{"formula": "Si3Ge2Sn", "sg": "No. 44", "xc": "HSE06", "calculated minimum direct band gap [eV]": 0.849}
{"formula": "alpha-MgH2", "sg": "P42/mnm", "case": "at 1.5 GPa", "xc": "rSCAN", "calculated minimum direct band gap [eV]": 5.303}